First-principles data

Formula & Symmetry & Functional & Result \\
\hline
Rh$_3$AuAl$_4$ & P4/mmm, No. 123 & DFT-r2SCAN & states at the Fermi level 0.24 per eV per atom \\
Pd$_3$InAl & P2$_1$/m, No. 11 & DFT-r2SCAN & electrons per atom (filled shells, Al 3p) 1.9; band centre from the Fermi level (filled shells, Al 3p) -3.73 eV \\
LiAlB$_2$O$_5$ & C2/c, No. 15 & DFT-r2SCAN & volume 11 Å³ per atom \\
Na$_4$Ra$_3$Sb$_4$ & Immm, No. 71 & DFT-HSE06 & calculated band gap 0.3 eV \\
FeAlSb$_6$ & C2/m, No. 12 & r2SCAN+rVV10 & net magnetic moment 0.0 μB per atom \\
NaTl$_2$GdF$_6$ & I4/m, No. 87 & DFT-r2SCAN & site moments (Gd) 6.83 μB \\
KBi(IO$_3$)$_3$(OH) & P$\bar{1}$, No. 2 & DFT-r2SCAN & hole mass (at 9° from [011]) 1.8 m_e; hole mass (at 18° from [101]) 2.2 m_e; hole mass (at 14° from [110]) 7.8 m_e \\
Ti$_6$CoBi$_2$ & P$\bar{6}$2m, No. 189 & DFT-r2SCAN & shear modulus 54.8 GPa; Young's modulus 140 GPa; Poisson ratio 0.28; density 7.69 g/cm³; hydrostatic bulk modulus 106 GPa; universal anisotropy index 0.21 \\